{"formula": "Ta2Zr3C5", "sg": "C2/m, #12", "case": "(100) surface, 18.7 Å film", "xc": "r²SCAN", "mean distance to the nearest neighbour [Å]": 2.204, "distance between the film's outermost nuclei [Å]": 17.56, "shortest distance between two atoms [Å]": 2.031}